Calculated properties

CN4Si2 [Aea2, orthorhombic], silicon-site palladium
functional: DD-RSH-CAM
nearest-neighbor Pd-N distance (charge state -4): 2.05 Å
distance of the Pd atom from the lattice site, charge -4: 0.67 Å